exit-channel complex of the gas-phase NbCl5 + GeH3 → NbCl4 + GeH3Cl abstraction, S = 1/2 / ωB97X-D3(BJ) / r(Nb–Cl) of the scissile bond 2.73 Å / bond order (Mayer) of the Nb–Cl bond broken on going from reactants to products 0.35 / distance between the Ge and Cl atoms that become bonded in the reaction 2.20 Å / Ge-Cl Mayer bond order (bond formed by the reaction) 0.82
(101) face of alpha-cristobalite SiO2 with 2.4 O-bound trimethylsilyl groups and 2.4 OH groups per square nanometre, Ti atom (bonded to 4 F, and to O of the surface) of intact adsorbed TiF4, adsorbed at an areal density of 0.61/nm² / PBEsol ΔSCF on r2SCAN+rVV10 geometries (remark: its lab check passed, but had no case like this; one of several forms of this termination; its calibration, in a metal, may not carry over; less sure, as electrons probably drifted into a level that the hole pulls down; functionals disagree widely; less sure for a transition metal in a compound) / Ti 2p3/2 BE (vs. E_vac of the adsorbate-free surface, one-point calibration to experiment) 464.18 eV